Calculated properties

DFT-r2SCAN predicts that ScAgAl5 [P4/mmm] has a formation energy of -0.20 eV per atom. the study of adsorption in HSE06 (starting from r²SCAN's structures) predicts that the (2 1 0) surface of calcium silver antimonide (CaAgSb) [Pnma, #62] has an adsorption energy of O by HSE06 of 0.12 eV, an adsorption energy of S by HSE06 of -0.71 eV and an adsorption energy of O less that of S by HSE06 of 0.83 eV. r²SCAN+rVV10 predicts that Sr3Au11 [Immm] has a calculated band gap of 0.00 eV. r²SCAN+rVV10 gives Ba2Lu(BO3)2Cl [P21/m, #11] a volume of 15.4 Å³ per atom.